## TiNb₂WAl₁₂ (Cmm2), neutral aluminum vacancy defect (next to 8 Al, 3 Nb and 1 W), periodic cell with 48 atoms
HSE results
electronic DOS in a window of about ±0.4 eV centered on the Fermi energy: 0.220 states/eV per atom

## B11 TiAu (P4/nmm), bismuth at the gold position, 25% Bi doping
MN12-L results
electronic DOS in a window of about ±0.4 eV centered on the Fermi energy: 0.960 states/eV per atom

## Ti₂V₂CrC₅ (R3m), neutral carbon vacancy defect (next to 3 Cr and 3 V), periodic cell with 40 atoms
r²SCAN results
remark: doubtful: the cells may differ in a second way, such as a distortion that only some of them made, so their differences needn't come from the stated change
electronic DOS in a window of about ±0.4 eV centered on the Fermi energy: 0.378 states/eV per atom
degree of spin polarisation around EF: 14.53 %
net spin magnetic moment per cell: 6.366 μB

## CaNbBi2O8 (Cmmm)
mTASK results
electronic DOS in a window of about ±0.4 eV centered on the Fermi energy: 0.146 states/eV per atom

## Ba2CaMnO6 (Fm-3m), Fe substituting for Mn, 1 in 4
OFR2 results
electronic DOS in a window of about ±0.4 eV centered on the Fermi energy: 0.692 states/eV per atom
degree of spin polarisation around EF: 33.08 %
net spin magnetic moment per cell: 6.932 μB
highest spin magnetic moment among all atomic sites: 2.275 μB

## MnFeB₂ (Amm2), neutral iron-on-manganese antisite defect, periodic cell with 24 atoms
r²SCAN results
electronic DOS in a window of about ±0.4 eV centered on the Fermi energy: 0.372 states/eV per atom
degree of spin polarisation around EF: -23.62 %
net spin magnetic moment per cell: 26.11 μB
highest spin magnetic moment among all atomic sites: 2.546 μB

## YIr₆Ge₃Si (P6̄m2), neutral silicon-on-germanium antisite defect, periodic cell with 33 atoms
optB88-vdW results
electronic DOS in a window of about ±0.4 eV centered on the Fermi energy: 0.362 states/eV per atom

## CaZn (P63/mmc), Li substituting for Zn (site 2 of 2), 1 in 16
HSE results
electronic DOS in a window of about ±0.4 eV centered on the Fermi energy: 0.630 states/eV per atom

## Ta₂NbSb (P4₂/mmc), neutral tantalum-on-antimony antisite defect, periodic cell with 32 atoms
GGA-PBEsol results
electronic DOS in a window of about ±0.4 eV centered on the Fermi energy: 0.670 states/eV per atom

## RuCo₂CuAl₄ (R3̄m), neutral cobalt vacancy defect, periodic cell with 32 atoms
HSE results
electronic DOS in a window of about ±0.4 eV centered on the Fermi energy: 0.360 states/eV per atom

## ordered Mg₀.₅Zn₀.₅Au (Immm)
HSE results
electronic DOS in a window of about ±0.4 eV centered on the Fermi energy: 0.210 states/eV per atom

## Pd₃Nb₆S₁₆Br₂ (Cm), closely spaced impurity pair
r²SCAN+D3(BJ) results
electronic DOS in a window of about ±0.4 eV centered on the Fermi energy: 0.212 states/eV per atom

## Ni₂PTe₂ (P6₃/mmc)
vdW-DF2 results
electronic DOS in a window of about ±0.4 eV centered on the Fermi energy: 0.563 states/eV per atom

## Ti₂CoPd (Cmmm)
HSE results
electronic DOS in a window of about ±0.4 eV centered on the Fermi energy: 0.778 states/eV per atom

## CoGa₂ (P2₁/m)
GGA-PBEsol results
electronic DOS in a window of about ±0.4 eV centered on the Fermi energy: 0.416 states/eV per atom

## Fe₃Ir (P4/mmm)
LDA results
electronic DOS in a window of about ±0.4 eV centered on the Fermi energy: 0.990 states/eV per atom
degree of spin polarisation around EF: -7.49 %
highest spin magnetic moment among all atomic sites: 2.568 μB